[r2SCAN+rVV10] tetragonal LaSnOTe2 (space group P4/nmm, No. 129): density of states at the Fermi energy including spin-orbit interaction = 0.23 per eV per atom
[r2SCAN] monoclinic TaPt5 (space group C2/m, No. 12): density of states at the Fermi energy including spin-orbit interaction = 0.48 per eV per atom, cohesive energy including spin-orbit coupling = 6.09 eV per atom
[r2SCAN] tetragonal SrAu2SnGe (space group P4/nmm, No. 129): density of states at the Fermi energy including spin-orbit interaction = 0.35 per eV per atom
[r2SCAN] Au8ZnAl2 (space group C2/m): density of states at the Fermi energy including spin-orbit interaction = 0.20 per eV per atom
[r2SCAN] monoclinic Na2LaPaS4 (space group P2/m, No. 10): density of states at the Fermi energy including spin-orbit interaction = 0.33 per eV per atom
[r2SCAN+rVV10] tetragonal Cu2MnAlTe4 (space group I-42m, No. 121): density of states at the Fermi energy including spin-orbit interaction = 0.37 per eV per atom
[r2SCAN] orthorhombic La2Pt3Si (space group Pmm2, No. 25): density of states at the Fermi energy including spin-orbit interaction = 0.52 per eV per atom, cohesive energy including spin-orbit coupling = 5.81 eV per atom
[r2SCAN+rVV10] monoclinic Y6PTe3Se2 (space group C2/m, No. 12): density of states at the Fermi energy including spin-orbit interaction = 0.38 per eV per atom
[r2SCAN+rVV10] BaYNiTe3 (space group C2/m): density of states at the Fermi energy including spin-orbit interaction = 0.27 per eV per atom
[r2SCAN] hexagonal Y2Pt7Al12 (space group P-6, No. 174): density of states at the Fermi energy including spin-orbit interaction = 0.21 per eV per atom, cohesive energy including spin-orbit coupling = 5.21 eV per atom
[r2SCAN] tetragonal Fe2NiPt4Cu (space group P4mm, No. 99): density of states at the Fermi energy including spin-orbit interaction = 0.69 per eV per atom, cohesive energy including spin-orbit coupling = 5.02 eV per atom
[r2SCAN] trigonal ZrV8W3 (space group P3m1, No. 156): density of states at the Fermi energy including spin-orbit interaction = 0.54 per eV per atom, cohesive energy including spin-orbit coupling = 5.46 eV per atom
[r2SCAN] Cu6InSn (space group P-6m2): density of states at the Fermi energy including spin-orbit interaction = 0.29 per eV per atom
[r2SCAN] filled skutterudite LaOs4P12 (space group Im-3): density of states at the Fermi energy including spin-orbit interaction = 0.35 per eV per atom, cohesive energy including spin-orbit coupling = 5.15 eV per atom
[r2SCAN] Ba3Cu2Sn7 (space group Cmmm): density of states at the Fermi energy including spin-orbit interaction = 0.41 per eV per atom
[r2SCAN+rVV10] Cs2Pu3Se6 (space group C2/m): density of states at the Fermi energy including spin-orbit interaction = 0.96 per eV per atom
[r2SCAN] tetragonal Y4IrZn3 (space group P4/mmm, No. 123): density of states at the Fermi energy including spin-orbit interaction = 0.68 per eV per atom, cohesive energy including spin-orbit coupling = 3.91 eV per atom
[r2SCAN] Ta2Cr3Si (space group R-3m): density of states at the Fermi energy including spin-orbit interaction = 0.34 per eV per atom, cohesive energy including spin-orbit coupling = 5.29 eV per atom
[r2SCAN] hexagonal CaPtZn (space group P-62m, No. 189): density of states at the Fermi energy including spin-orbit interaction = 0.29 per eV per atom, cohesive energy including spin-orbit coupling = 3.69 eV per atom
[r2SCAN+rVV10] orthorhombic K2Pu2Br7 (space group Cmmm, No. 65): density of states at the Fermi energy including spin-orbit interaction = 0.85 per eV per atom
[r2SCAN] cubic ScMgIrCu (space group F-43m, No. 216): density of states at the Fermi energy including spin-orbit interaction = 0.45 per eV per atom, cohesive energy including spin-orbit coupling = 4.51 eV per atom
[r2SCAN] tetragonal YHfGe (space group I4/mmm, No. 139): density of states at the Fermi energy including spin-orbit interaction = 0.66 per eV per atom
[r2SCAN] rhombohedral Ba6PdAu (space group R-3, No. 148): density of states at the Fermi energy including spin-orbit interaction = 0.74 per eV per atom
[r2SCAN] orthorhombic Ba7Al4Sn9 (space group Fmm2, No. 42): density of states at the Fermi energy including spin-orbit interaction = 0.40 per eV per atom